Computed values

SeTeW, indium-for-tungsten substitution in a sheet, substituted fraction x = 1/12 / HSE06 / largest spin moment on one atom 0.296 μB
orthorhombic Mg$_5$S$_6$Zn (No. 65), neutral magnesium monovacancy (site 3 of 3), periodic cell with 24 atoms / LDA / largest spin moment on one atom 0.002 μB
TiV3O8 (C2/m) / HSE03 / largest spin moment on one atom 0.821 μB
trigonal C$_2$SiZr (No. 156), nitrogen-for-carbon substitution (site 2 of 6), substituted fraction x = 1/24 / r2SCAN / largest spin moment on one atom 0.032 μB
Ba2FeNbO6 (P4/mmm) / HSEsol (remark: not the ground state) / largest spin moment on one atom 4.038 μB
cubic F$_4$InTi (No. 215) / PBEsol / largest spin moment on one atom 0.638 μB
FeCoO2 (P4/mmm), (110) surface, 6.3 Å film / PBEsol (remark: not the ground state) / largest spin moment on one atom 3.655 μB
tetragonal Ge$_5$N$_8$Si (No. 82), neutral germanium monovacancy (site 2 of 2), periodic cell with 28 atoms / r2SCAN (remark: doubtful) / largest spin moment on one atom 0.567 μB